When the (010) surface of In17WMo3O36 [P1] is calculated with DFT (r2SCAN), the E_surf is 1.16 J m-2.
When the (010) surface of TaON [C2/m] is calculated with DFT (r2SCAN), the E_surf is 1.11 J m-2.
We ran DFT (r2SCAN) on NiIrO4 [Cmmm] and found that its Wulff shape elongation is 1.09, its flatness of the equilibrium crystal habit is 1.73, its largest {hkl} Wulff area fraction is 41 %, its surface energy weighted by Wulff facet area fractions is 1.194 J m-2 and its formation energy of a 5-nanometer particle is -0.854 eV per atom.
We ran DFT (r2SCAN) on a (001)-oriented surface of V2FeGe [P42/mmc, no. 131] and found that its E_surf is 2.41 J m-2.
We ran DFT (r2SCAN) on Sr3Ir2O7 [P2/c, no. 13] and found that its Wulff shape elongation is 1.02, its largest {hkl} Wulff area fraction is 43 % and its surface energy weighted by Wulff facet area fractions is 0.92 J m-2.
When ScMoN2 [P63/mmc, no. 194] is calculated with DFT (r2SCAN), the mean atomic volume is 10.4 Å³/atom.
When Cu8Sn3MoSe4S8 [Cm, no. 8] is calculated with DFT (r2SCAN), the theoretical energy band gap is 0.00 eV.
We ran hybrid DFT (HSE06) on Cs3Mg2Cl7 [I4/mmm, no. 139] and found that its theoretical energy band gap is 6.07 eV.
We ran r2SCAN+rVV10 on O3-NaScO2 [R-3m] and found that its formation energy per atom is -3.16 eV per atom.
We ran r2SCAN+D4 on SbAsSe3 [Pnma] and found that its theoretical monolayer Eg,dir − Eg is 0.25 eV, its monolayer ionization potential is 5.31 eV, its vacuum level difference across the freestanding monolayer is 0.00 eV, its theoretical Eg(monolayer) − Eg(bulk) is 0.35 eV and its net magnetic moment per unit area of a freestanding monolayer is 0 μB per nm².
We ran band alignment (HSE06, as a correction to r2SCAN+rVV10) on the (11-20) surface of LiNbO2 [P63/mmc] (against: water) and found that its HSE06 driving force for photocatalytic H₂ evolution at pH 7 is 2.89 eV, its E(O₂/H₂O) − EV (HSE06, pH 7) is -1.71 eV and its HSE06 minimum band-edge margin for overall water splitting at neutral pH is -1.71 eV.
We ran DFT (r2SCAN) on BaAl4 [I4/mmm, no. 139] and found that its shear modulus of elasticity is 37 GPa and its elastic modulus is 91 GPa.
We ran r2SCAN+rVV10 on Mg2CdZn2Te5 [C2] and found that its B0 is 44 GPa.
When WBe4Cd3Sn8P16 [I-4] is calculated with DFT (r2SCAN), the magnetic moment per atom is 0.00 μ_B/atom.
We ran DFT (r2SCAN) on CoGa2F9 [C2/m, no. 12] and found that its mass per unit volume is 3.80 g/cm^3, its energy relative to the most stable decomposition products is 40 meV per atom and its cohesive energy is 4.14 eV per atom.
We ran DFT (r2SCAN) on YFeAl [Imma, no. 74] and found that its mass per unit volume is 5.09 g/cm^3, its energy relative to the most stable decomposition products is 50 meV per atom, its cohesive energy is 4.40 eV per atom and its DOS at the Fermi level is 0.55 per eV per atom.
When scheelite-type SrCrO4 is calculated with r2SCAN+U, the magnetic moment per atom is 0.00 μ_B/atom.
We ran DFT (r2SCAN) on a (001)-oriented surface of La3Cu2 [I4/mmm, no. 139] and found that its E_surf is 0.68 J m-2.
When beta-MoSi2 is calculated with DFT (r2SCAN), the B0 is 222 GPa. As measured, MoSi2 (tetragonal, I4/mmm) has a bulk modulus of 191.8 GPa (about 95% dense, 5.991 g/cc).
We ran r2SCAN+rVV10 on CdSnBi2 [I-42d, no. 122] and found that its mass per unit volume is 7.18 g/cm^3, its energy relative to the most stable decomposition products is 82 meV per atom, its cohesive energy is 2.39 eV per atom and its DOS at the Fermi level is 0.04 per eV per atom.
When the (021) surface of Nd2Rh4In3 [Cmce] is calculated with DFT (r2SCAN), the work function is 3.42 eV.
When NaSr3Be3(BO3)3F4 [R3m, no. 160] is calculated with DFT (r2SCAN), the mass per unit volume is 3.52 g/cm^3, the energy relative to the most stable decomposition products is 44 meV per atom and the cohesive energy is 6.01 eV per atom.
When a (114)-oriented surface of Sc3Ag4Al4 [Immm, no. 71] is calculated with DFT (LDA), the E_surf is 1.40 J m-2.
We ran DFT (r2SCAN) on Sc31CrAg32 [Im-3m, no. 229] and found that its formation energy per atom is -0.25 eV per atom.
When ZnAlON [Pmn21, no. 31] is calculated with r2SCAN+rVV10, the mass per unit volume is 4.65 g/cm^3, the energy relative to the most stable decomposition products is 1 meV per atom and the cohesive energy is 5.00 eV per atom.
We ran DFT (r2SCAN) on GdIr3B2 [P6/mmm, no. 191] and found that its mean atomic volume is 13.4 Å³/atom.
When spinel ZnGa2O4 [Fd-3m, no. 227] is calculated with DFT-PBEsol, the formation energy per atom is -1.86 eV per atom.
When RbMn4Se8 [R-3m, no. 166] is calculated with r2SCAN+U, the mass per unit volume is 3.92 g/cm^3, the energy relative to the most stable decomposition products is 107 meV per atom and the DOS at the Fermi level is 0.49 per eV per atom.
We ran DFT (r2SCAN) on SrCd [Pm-3m] and found that its mass per unit volume is 5.03 g/cm^3, its energy relative to the most stable decomposition products is -15 meV per atom, its cohesive energy is 1.77 eV per atom and its DOS at the Fermi level is 0.69 per eV per atom.
When a (100)-oriented surface of FeCo2Sn3 [Pmma, no. 51] is calculated with DFT (r2SCAN), the E_surf is 1.14 J m-2.
We ran hybrid DFT (HSE06) on Cd3SeS2 [Cmc21] and found that its theoretical energy band gap is 1.96 eV.
When CaTl2P2 [P63/mmc, no. 194] is calculated with hybrid DFT (HSE06), the magnetic moment per atom is 0.00 μ_B/atom.